Calculated properties

YNiSb (F-43m), (100) surface, ISPIN = 1
functional: DFT (r2SCAN)
surface energy γ: 1.29 J m-2

LuNiRu (Imma), (001) surface, ISPIN = 1
functional: DFT (r2SCAN)
surface energy γ: 2.02 J m-2

Li2CuCo2O6 (C2/m), (001) surface
functional: DFT (r2SCAN)
surface energy γ: 0.69 J m-2

pyrochlore Y2Ge2O7, (111) surface
functional: DFT (r2SCAN)
remark: may be polar
surface energy γ: 1.76 J m-2